Compound	Space group	Case	Functional	Average DOS within approximately ±0.4 eV of the Fermi level [states/eV per atom]
Ti<sub>3</sub>Pd<sub>5</sub>	#123	As on the Ti site (next to 10 Pd and 4 Ti), doped with 16.7% arsenic	r2SCAN	0.705
Ca<sub>3</sub>Sc<sub>2</sub>HfAs<sub>6</sub>	#12	neutral antisite Hf on the As sublattice (site 2 of 2), supercell size: 36 atoms	MS-B86bl	0.231